formula & case & theory & remark & result \\
\hline
disordered RuO2 layer on Ru(0001), with 3.8 OH per nm² (a model of ruthenium's native oxide) & reaction [C4H9S]* + MoCl5 → Cl* + [C4H9S]MoCl4 at a full inhibitor layer of butanethiol (bound by BuSH + OH* → C4H9S* + H2O; 3.8 per nm²), 1.57 nm² cell, gas at 10 Pa & transition-state theory on rev-vdW-DF2//r2SCAN+rVV10 & not checked against measurements; its electronic state is in doubt; one patch of a glass that a learned potential made; with estimated vibrations & activation energy from the local Arrhenius slope for gaseous product desorption at 400 °C 1.38 eV; log10(k_des/s⁻¹) of the gaseous product at 400 °C 10.5 \\
W(110) (clean surface) & tetrakis(dimethylamido)hafnium adsorbed on a full inhibitor layer of butyltrihydroxysilane (bound by Si(nBu)(OH)3 → SiC4H11O3* + ½ H2; 5.4 per nm²), 1.48 nm² cell & r2SCAN+rVV10 & not checked against measurements & non-dissociative adsorption energy (negative if bound) -0.58 eV \\